{"formula": "Al₂ScInN₄", "sg": "P3m1, No. 156", "xc": "LDA", "volume [Å³/atom]": 12}
{"formula": "CaSb₂RuO₆", "sg": "R3, No. 146", "xc": "OFR2", "net moment [μB/atom]": 0.2}